With PET-OMAD-S (machine-learned potential), we obtain for NbMo5 (space group Cmmm) (remark: without LO-TO splitting) a top optical phonon of 260 cm-1.